According to HISS, an O vacancy with added NH near the interface of amorphous HfO2 on amorphous In2O3 (0.0 Å into the amorphous HfO2 from interface 1) (remark: one site in one model; a metastable level in HSE06; the glass itself may hold the carrier; the passivant doesn't stay bonded at the defect; its depth differs with its charge; the same calculation in HSE06 missed its lab check) has a transition level above valence band of amorphous In2O3 (+2/+1) of 2.47 eV.